Calculated properties

Task: estimate the r²SCAN result for a Zn atom (bonded to 4 O at 1.90 to 2.04 Å) in amorphous multicomponent oxide with In, Ga and Zn cations in a mole ratio of 4:2:3 (defect-free, melt-quenched sample 5) (remark: such values missed their lab check; a learned potential made the glass).
Answer: quadrupole coupling C_Q of ⁶⁷Zn 23.0 MHz and field-gradient asymmetry η 0.25

Q: What does r2SCAN-D4/SMD//B3LYP-D4 give for neutral Si–O bond hydrolysis in Si(OH)3–OSi(OH)3 (SiO2 cluster model) in water (associative mechanism in pure water, 4 extra explicit H2O, alternative to the lowest-energy path found) (remark: this method missed its lab check)?
A: The Gibbs energy barrier at 25 °C (largest rise from the reactants or any minimum reached first) is 72.4 kJ/mol.

Q: What does r2SCAN with HSE06 band edges give for the point defect W_i in α-CaF2 (remark: a lower state may be missing; the guest may have taken a host atom's site; a further charge may be stable; the carriers may be the host's own; a charge may not be stable)?
A: The highest stable charge is 5 e.

Task: estimate the CCSD(T)//ωB97X-D3(BJ) result for the electron-attachment-induced cleavage of vapor-phase C2H into neutral CH and the atomic carbon anion (parent molecule: ethynyl radical) (remark: not checked against measurements).
Answer: thermochemical threshold energy at 0 K 6.26 eV